Calculated properties

When the Ni-decorated (10-13)[1-210] symmetric tilt grain boundary in hcp Ru (1.5 solute atoms per nm²) is calculated with DFT-PBEsol (remark: the same calculation in r2SCAN missed its lab check), the minimum segregation energy over all sites, relative to the most stable bulk Ru site (negative if bound) is -0.45 eV.